Calculated properties

La2Pt4InGe3 (P-4m2) | r2SCAN meta-GGA | 5d-projected electron count per La site in the occupied bands 2.1 | centre of gravity of the occupied La 5d states with respect to the Fermi energy -2.77 eV | 4f-projected electron count per La site in the occupied bands 0.2 | centre of gravity of the occupied La 4f states with respect to the Fermi energy -2.20 eV | 5d-projected electron count per Pt site in the occupied bands 9.0 | centre of gravity of the occupied Pt 5d states with respect to the Fermi energy -3.71 eV
Sc7Au2S2 (Imm2) | r2SCAN meta-GGA | D(E_F) with spin-orbit interaction 0.61 per eV per atom
Ca8Ga2Sn (C2/m) | r2SCAN meta-GGA | second-order elastic constant C46 -1.1 GPa
LiIn2AsSe2 (I-4m2) | r2SCAN+rVV10 | energy above the hull (EAH) 8 meV atom⁻¹ | atomization energy per atom 3.36 eV/atom | mass density 4.90 g cm⁻³